Computed values

Crystal	Space group	Case	Theory	Vacuum work function [eV]	experiment
Hf$_2$Ti$_3$Ni$_2$Os$_3$(010) slab	Cmcm	no spin	r2SCAN	3.94	-
inverse perovskite Ca$_3$SnO(110) slab	-	-	PBE	1.90	-
ScMgTl	P63/mmc	(11-20) surface	r2SCAN	3.93	-
Zr$_3$Cd(110) slab	P4/mmm	-	r2SCAN	3.90	-
tetragonal dimolybdenum boride(112) slab	I4/mcm	-	r2SCAN	3.87	-
cubic Laves phase SrPd$_2$(111) slab	Fd$\bar{3}$m	-	PBE	2.54	-
CoPdP(001) slab	P4/nmm	no spin	r2SCAN	4.03	-
bcc molybdenum(321) slab	-	-	r2SCAN	4.19	work function 4.14 eV ((321) face, relative to emitter average, field emission)
HfCo$_2$Si$_2$(001) slab	I4/mmm	no spin	r2SCAN	3.70	-
CeIr$_2$B$_2$C(112) slab	I4/mmm	-	r2SCAN	4.13	-
NbZn	P4/mmm	(110) surface	r2SCAN	4.11	-
LuRu$_2$Si$_2$(001) slab	I4/mmm	-	r2SCAN	2.69	-